alpha-BeCl2 (Ibam, orthorhombic), under uniaxial strain of +4.5% in the [001] direction
functional: LDA
hole mass (harmonic mean over directions): 2.678 m_e

orthorhombic GeF2 (Pnma, orthorhombic)
functional: PBE
remark: doubtful: it relaxed to a cell whose proportions differ from the given one's by over 8%
hole mass (harmonic mean over directions): 2.529 m_e

hexagonal ordered W0.25Mo0.75S2 (P-6m2, hexagonal)
functional: rSCAN
hole mass (harmonic mean over directions): 0.768 m_e

ZrSiO4 (F-43m)
functional: PBE
remark: doubtful
hole mass (harmonic mean over directions): 2.077 m_e